At the DFT (r2SCAN) level, Pb on the Si site (Pb_Si) in wurtz-stannite MgCu2SiS4 (site fraction 1/4) shows a substitutional energy of 2.14 eV.

At the SevenNet-0 (machine-learned potential) level, P on the O site (P_O) in Li3SrNb4O12 (Im-3) (site fraction 1/24) shows a substitutional energy of 5.75 eV.